formula & space group & system & functional & result \\
\hline
NbReS4 & - & sheet & DFT-PBEsol & EA 4.41 eV \\
HfO2(1 0 0) surface & #29 & 7.9 Å film & DFT-PBE & nearest-neighbor distance averaged over all atoms 2.009 Å; slab thickness d between the centres of the outermost atoms 7.401 Å; smallest interatomic separation 1.975 Å \\